## In-P scission by HOAc (aqueous, InP modeled as the cluster In(OH)₂(H₂O)-PH₂), pathway with the entering group first bound to the metal, at 1 M etchant with 3 more explicit waters
PBE0-D3(BJ)/SMD//B3LYP-D4 results
remark: this method missed its lab check; includes the metal's uptake of water; the metal may hold too few waters
ΔG of INT3 vs. separated reactants (bond intact, new ligand other than H2O on the metal, 25 °C): 1.5 kJ/mol
TS4 Gibbs energy ΔG referenced to the separate reactants at 25 °C (In–O bond rupture): 9.8 kJ/mol
ΔG(INT4) vs. separated reactants, bond intact and a new non-water ligand on the metal, 25 °C: 2.8 kJ/mol
free-energy difference at 25 °C (fifth transition state, with In–P cleavage, minus separated reactants): 9.6 kJ/mol
free energy of the product complex with respect to the isolated reactants at 25 °C: -1.8 kJ/mol

## aqueous reaction Si(NH₂)(OH)₂-N(SiH₃)₂ + H₂F₃⁻ (Si–N scission, SiN_x cluster model), 1 M etchant, 3 more waters treated explicitly, associative channel
ωB97M-V/SMD//B3LYP-D4 results
remark: this method missed its lab check
Gibbs energy of the third reaction intermediate (adduct) minus the summed Gibbs energies of the individual reactants at 25 °C: -40.6 kJ/mol
free energy of the product complex with respect to the isolated reactants at 25 °C: -75.3 kJ/mol